First-principles data

orthorhombic GeSiO4 (space group Cmmm, No. 65), (010)-oriented surface, 15.3 Å thin film by r2SCAN meta-GGA → computed band-gap energy 3.1 eV
V5MnRu4 (space group P4/mmm), (110) surface, 8.3 Å film by HSE06 hybrid DFT → density of electronic states g(E) within roughly 0.2 eV on either side of the Fermi level 0.538 states/eV per atom
orthorhombic Ba2Au3SnSb4 (space group C222, No. 21), substitutional Ca impurity at the Ba site (Ca_Ba), 1 in every 6 substituted by r2SCAN meta-GGA (remark: doubtful: the cells may differ in a second way, such as a distortion that only some of them made, so their differences needn't come from the stated change) → cell parameter a 7.204 angstrom, b-axis lattice constant 7.381 angstrom, c-axis length 10.73 angstrom, average distance from the dopant site to its 18 nearest neighbors 3.735 angstrom, ΔV/V (per-atom volumes) 0.546 %
BaGaAl (space group P3m1), neutral Ba interstitial, 54-atom cell, from the pure elements by GGA-PBEsol → energy of formation 1.5 eV
A15 W, La at a substitutional site (La_W) (12-fold site), 3.12% La doping by GGA-PBEsol → density of electronic states g(E) within roughly 0.4 eV on either side of the Fermi level 0.559 states/eV per atom
tetragonal Co4PtNi4 (space group I4/mmm, No. 139), neutral missing Co atom (v_Co), 27-atom cell, μ_i = μ_i(pure element) by r2SCAN meta-GGA → energy of formation 1.6 eV
monoclinic Al6PAs5 (space group C2, No. 5), neutral missing As atom (v_As) (site 3 of 3), 48-atom supercell by GGA-PBEsol (remark: doubtful: the moment doesn't fit the electron count, so bands are partly filled on this k-mesh) → computed widest DOS gap near the Fermi level E_F 0.415 eV, computed HOMO-LUMO gap 0.000 eV
orthorhombic BaNiSi (space group Cmce, No. 64), (001)-oriented surface, 15.0 Å thin film by GGA-PBEsol → surface energy σ 1.3 J/m²